[LDA] hexagonal MoTiZrC (space group P-6m2): DOS near E_F (about ±0.2 eV) = 0.902 states/eV per atom
[r²SCAN] TiNbGe2 (space group Cmmm), -1% biaxial strain in the (001) plane: DOS near E_F (about ±0.2 eV) = 0.476 states/eV per atom, average Fermi velocity = 4.425 10⁵ m/s, ΔE vs. the undeformed cell = 1.926 meV/atom, direction-averaged in-plane stress σ_ip (positive for tension) = -1.862 GPa
[r²SCAN] cubic NiMo3 (space group Pm-3m): DOS near E_F (about ±0.2 eV) = 0.785 states/eV per atom, average Fermi velocity = 5.456 10⁵ m/s
[r2SCAN+rVV10] cubic CuCdAuLa (space group F-43m): DOS near E_F (about ±0.2 eV) = 0.854 states/eV per atom, average Fermi velocity = 4.729 10⁵ m/s